First-principles data

Calculations on hexagonal Ru3Co in P-6m2 with DFT-PBE yield a total magnetic moment per atom of 0.32 μ_B/atom. With SCAN, we obtain for HfZrMo2O8 in C222 a total magnetic moment per atom of 0.33 μ_B/atom.